Computed values

* MoN in P-62m, on the lattice of TaN: GGA-PBEsol mean NN distance 2.050 Å, mean radius of the first coordination shell around the molybdenum site 2.133 Å
* Ba$_{2}$CaTeO$_{6}$ in No. 87: LDA (remark: doubtful) mean NN distance 2.136 Å, c-axis lattice parameter 8.315 Å, average nearest-neighbor distance at the 6-coordinate Te site 1.927 Å
* tin diselenide in No. 164, lattice fixed to that of SnS$_{2}$: PBE+D3(BJ) mean NN distance 2.672 Å, average nearest-neighbor distance at the 3-coordinate Se site 2.672 Å
* KTaO3 in Pm-3m, -4.5% uniaxial strain along [111], other dimensions held: GGA-PBE mean NN distance 2.140 Å, minimum first-shell distance around O 1.984 Å, maximum distance from O to its first-shell neighbors 1.984 Å
* TiSn$_{2}$S$_{4}$Se$_{2}$ in No. 156, shear strain of +4.5% between the [1$\bar{1}$00] and [0001] directions: r2SCAN+D3(BJ) mean NN distance 2.544 Å, minimum first-shell distance around Ti 2.446 Å, maximum distance from Ti to its first-shell neighbors 2.599 Å
* C2Si in P3m1, -3.6% biaxial strain in the (0001) plane, other dimensions held: GGA-PBE mean NN distance 1.690 Å, minimum first-shell distance around Si 1.783 Å, maximum distance from Si to its first-shell neighbors 1.882 Å
* AuPd$_{3}$ in No. 221, lattice fixed to that of AuAg$_{3}$: GGA-PBEsol mean NN distance 2.866 Å, average nearest-neighbor distance at the 12-coordinate Pd site 2.866 Å
* yttrium disilicide in No. 191, +3% equibiaxial strain in (0001), other strain components zero: GGA-PBEsol mean NN distance 2.648 Å, minimum first-shell distance around Y 3.104 Å, maximum distance from Y to its first-shell neighbors 3.104 Å
* Ca2HfRuO6 in P4/mmm, in the unit cell of Sr2HfRuO6: GGA-PBE mean NN distance 2.168 Å, average nearest-neighbor distance at the 12-coordinate Ca site 2.870 Å
* PdPtNi$_{2}$ in No. 166, lattice fixed to that of FePtNi$_{2}$: GGA-PBE mean NN distance 2.580 Å, average nearest-neighbor distance at the 12-coordinate Pd site 2.609 Å
* ordered Mg$_{0.5}$Hg$_{0.25}$Zn$_{0.25}$O in No. 99, shear strain of +3.6% between the [110] and [001] directions: GGA-PBE mean NN distance 2.069 Å, minimum first-shell distance around Mg 2.009 Å, maximum distance from Mg to its first-shell neighbors 2.148 Å
* ordered NbS$_{1.5}$Se$_{0.5}$, atomically thin sheet, lattice fixed to that of Mo$_{2}$S$_{3}$Se: GGA-PBEsol mean NN distance 2.447 Å, thickness t measured between outermost atomic centres 3.412 Å, average nearest-neighbor distance at the 6-coordinate Nb site 2.462 Å
* zinc-blende InP in F-43m, +2% biaxial strain in the (001) plane, other dimensions held: GGA-PBE mean NN distance 2.615 Å, minimum first-shell distance around In 2.615 Å, maximum distance from In to its first-shell neighbors 2.615 Å
* HfTi$_{2}$W$_{3}$N$_{6}$ in No. 156, +2% equibiaxial strain in (0001), other strain components zero: r²SCAN mean NN distance 2.201 Å, minimum first-shell distance around W 2.220 Å, maximum distance from W to its first-shell neighbors 2.232 Å
* Al$_{4}$SbN$_{3}$ in No. 8, lattice fixed to that of Al$_{4}$AsN$_{3}$: r²SCAN mean NN distance 1.955 Å, average nearest-neighbor distance at the 4-coordinate Sb site 2.396 Å
* HfTi3Si2Ge2 in Pm, +2% uniaxial strain along [100], other dimensions held: GGA-PBEsol mean NN distance 2.556 Å, minimum first-shell distance around Ti 2.556 Å, maximum distance from Ti to its first-shell neighbors 2.951 Å
* Sn$_{2}$PtS$_{4}$Se$_{2}$, atomically thin sheet, under an in-plane biaxial strain of +1.6%: GGA-PBE mean NN distance 2.514 Å, thickness t measured between outermost atomic centres 2.968 Å, minimum first-shell distance around Se 2.541 Å, maximum distance from Se to its first-shell neighbors 2.739 Å
* AgCuBr$_{2}$ in No. 166, lattice fixed to that of AgCuCl$_{2}$: GGA-PBEsol mean NN distance 2.564 Å, average nearest-neighbor distance at the 6-coordinate Br site 2.616 Å
* InAl$_{2}$P$_{3}$ in No. 25, under uniaxial strain of +3% in the [010] direction, other dimensions fixed: r²SCAN mean NN distance 2.422 Å, minimum first-shell distance around P 2.380 Å, maximum distance from P to its first-shell neighbors 2.575 Å
* cubic perovskite potassium nickel trifluoride, +1.6% equibiaxial strain in (001), other strain components zero: GGA-PBEsol (remark: doubtful) mean NN distance 2.157 Å, minimum first-shell distance around K 2.818 Å, maximum distance from K to its first-shell neighbors 2.840 Å
* ZrRuN2 in R-3m, +3% uniaxial strain along [11-20], other dimensions held: GGA-PBEsol mean NN distance 2.175 Å, minimum first-shell distance around Ru 2.152 Å, maximum distance from Ru to its first-shell neighbors 2.184 Å
* ScInO$_{3}$ in No. 194, lattice fixed to that of ScGaO$_{3}$: GGA-PBEsol mean NN distance 1.998 Å, average nearest-neighbor distance at the 5-coordinate In site 1.960 Å
* Zr$_{2}$Rh$_{4}$AlAs in No. 166, lattice fixed to that of Zr$_{2}$Rh$_{4}$AlSb: r²SCAN mean NN distance 2.662 Å, average nearest-neighbor distance at the 14-coordinate As site 3.029 Å
* rhombohedral bismuth ferrite, under uniaxial strain of -3% in the [1$\bar{1}$00] direction, other dimensions fixed: GGA-PBEsol mean NN distance 1.997 Å, minimum first-shell distance around Bi 2.306 Å, maximum distance from Bi to its first-shell neighbors 2.422 Å
* Al$_{5}$B$_{2}$P$_{7}$ in No. 44, +3% equibiaxial strain in (001), other strain components zero: GGA-PBEsol mean NN distance 2.217 Å, minimum first-shell distance around B 2.026 Å, maximum distance from B to its first-shell neighbors 2.172 Å
* Co$_{3}$Fe in No. 221, lattice fixed to that of Pt$_{3}$Fe: GGA-PBEsol mean NN distance 2.726 Å, average nearest-neighbor distance at the 12-coordinate Co site 2.726 Å
* CoNiSi$_{4}$ in No. 12, +3% equibiaxial strain in (001), other strain components zero: LDA mean NN distance 2.322 Å, minimum first-shell distance around Co 2.297 Å, maximum distance from Co to its first-shell neighbors 2.352 Å
* Y$_{3}$In$_{4}$AlN$_{8}$ in No. 21, under uniaxial strain of +4.5% in the [100] direction, other dimensions fixed: GGA-PBEsol mean NN distance 2.252 Å, minimum first-shell distance around Al 2.077 Å, maximum distance from Al to its first-shell neighbors 2.322 Å
* tin monoxide, atomically thin sheet, uniaxially strained in-plane by +1.5%, normal to a shortest lattice vector: GGA-PBE mean NN distance 2.249 Å, thickness t measured between outermost atomic centres 2.359 Å, minimum first-shell distance around O 2.249 Å, maximum distance from O to its first-shell neighbors 2.266 Å, in-plane strain perpendicular to the loading direction -1.554 %
* GeSi$_{2}$O$_{6}$ in No. 5, +2% equibiaxial strain in (001), other strain components zero: GGA-PBEsol mean NN distance 1.640 Å, minimum first-shell distance around Ge 1.741 Å, maximum distance from Ge to its first-shell neighbors 1.743 Å
* molybdenum dioxide, atomically thin sheet, under an in-plane biaxial strain of +4%: GGA-PBEsol mean NN distance 2.058 Å, thickness t measured between outermost atomic centres 2.382 Å, minimum first-shell distance around O 2.058 Å, maximum distance from O to its first-shell neighbors 2.058 Å
* manganese(II) fluoride in No. 136, lattice fixed to that of FeF$_{2}$: GGA-PBEsol mean NN distance 2.007 Å, average nearest-neighbor distance at the 6-coordinate Mn site 2.065 Å